## Cd2HgTe3 in Imm2, orthorhombic
PBEsol+D3(BJ) results
theoretical smallest direct gap: 0.213 eV

## HfZrO4 in I-4m2, tetragonal
DFT (PBEsol) results
lowest optical phonon at the zone centre (negative if imaginary): 127.2 cm⁻¹
mean electronic relative permittivity: 4.308
long-wavelength refractive index (mean over directions): 2.076
birefringence (extraordinary less ordinary index): -0.036

## Ga2Al2As3Bi in Pm, monoclinic, -0.5% [100] uniaxial strain
RPBE results
energy relative to the unstrained cell: 0.173 meV/atom
uniaxial stress, positive in tension: -0.411 GPa

## TaSnSe4 in P-6m2, hexagonal
rVV10 results
formation energy: -0.3 eV per atom